DFT results

HSE06@PBE predicts that Ag₂AlInTe₄ [I-4] (+0.8% biaxial strain in the (001) plane) has a calculated minimum vertical band gap of 1.364 eV. DFT (PBE) predicts that copper indium diselenide [R3m] (-0.75% biaxial strain in the (10-10) plane) has an electronic density of states near the Fermi level (within about 0.2 eV) of 0.143 states/eV per atom, a strain energy per atom of 0.745 meV per atom, an average in-plane stress (tensile positive) of -0.611 GPa and a Fermi-surface average of vF of 2.850 10⁵ m/s.